Calculated properties

HSE06 hybrid DFT gives HfW2N3 [P21/m] a calculated VBM–CBM gap of 0.00 eV.
DFT-LDA predicts that HfMoSi2C4 [P3m1] has a calculated VBM–CBM gap of 0.00 eV.
M06-SX gives Ba4AsTe2I [#139] a calculated VBM–CBM gap of 1.42 eV.
DFT (PBEsol) gives Ca2MgNi4Al3 [#115] (+1.6% axial strain in the [001] direction) a calculated VBM–CBM gap of 0.00 eV.
GW (G₀W₀@HSE06) gives CH4N2Se [#26] (cell parameters taken from CH4N2S) (remark: doubtful: a control may not isolate what it is meant to, or may not be quite as described) a calculated VBM–CBM gap of 5.50 eV.
HSE06 hybrid DFT gives CsAs4N3O6 [#191] a calculated VBM–CBM gap of 3.88 eV.
BEEF-vdW gives Sc2TaMn2 [#65] a calculated VBM–CBM gap of 0.00 eV.
GW (G₀W₀@PBE) predicts that hydrogen bromide phase III (under biaxial strain of -2.4% in the (001) plane) has a calculated VBM–CBM gap of 7.06 eV.
PBEsol+U predicts that CaTiSeO6 [#149] (cell parameters taken from CaGeSeO6) has a calculated VBM–CBM gap of 2.32 eV.
rev-vdW-DF2 predicts that HfZrS3Se [#6] has a calculated VBM–CBM gap of 0.65 eV.
HSE06 hybrid DFT gives Al8P5As3 [#6] a calculated VBM–CBM gap of 2.02 eV.
PBEsol+DMFT gives ZrTiSi [#189] a calculated VBM–CBM gap of 0.00 eV.
r2SCAN meta-GGA predicts that Zr8C4O [P-4m2] (+1.5% biaxial strain in the (001) plane, other dimensions held) has a calculated VBM–CBM gap of 0.00 eV.
evGW0@r²SCAN predicts that BaBiSe2F [#129] (+1% axial strain in the [110] direction) has a calculated VBM–CBM gap of 0.76 eV.
r2SCAN meta-GGA gives PtIr3Ge2 [P-6m2] a calculated VBM–CBM gap of 0.00 eV.
OFR2 predicts that GdHO2 [#11] has a calculated VBM–CBM gap of 3.38 eV.
HSE06 hybrid DFT gives Cd4ZnSe5 [I-4] (-1.2% biaxial strain in the (001) plane) a calculated VBM–CBM gap of 1.61 eV.
OFR2 gives Co5Pd4Ni [P3m1] a calculated VBM–CBM gap of 0.00 eV.
HSE06 hybrid DFT gives NbSn2PtTe7Se [#6] (-2.25% axial strain in the [001] direction) a calculated VBM–CBM gap of 0.00 eV.
DFT (PBEsol) gives TiPtNiMg [#216] a calculated VBM–CBM gap of 0.00 eV.
DFT (PBEsol) gives Nb2V3Fe [#166] a calculated VBM–CBM gap of 0.00 eV.
DFT-LDA predicts that VWS3Se [#156] (under 2 GPa) has a calculated VBM–CBM gap of 0.00 eV.
B3PW91 gives A-type Y2O3 [P-3m1] a calculated VBM–CBM gap of 6.08 eV. In the lab, Y2O3 (Ia-3) shows a band gap of 5.6 eV (approximate).
GW (G₀W₀@r²SCAN) predicts that Cd2AlNS2 [Cmc21] has a calculated VBM–CBM gap of 2.74 eV.